Crystal, Symmetry, Case, Functional, Remark, Result
LiPrO2, P21/c, "(001) surface, ending in O over LiPrO, from the bulk band edges", HSE06, 4f levels left out, VBM depth below vacuum 6.33 eV
Ba2FeO3F, P4/nmm, "(001) surface, ending in F over Ba, from the bulk band edges", HSE06, -, electron affinity (EA) 0.61 eV
Cd3O2S, Cc, "(33-1) surface, ending in Cd over CdO2S, from the bulk band edges", r2SCAN, -, electron affinity (EA) 5.53 eV
MnPt5, C2/m, "(001) surface, ending in 3 Pt over MnPt2", r2SCAN, -, work function φ 5.58 eV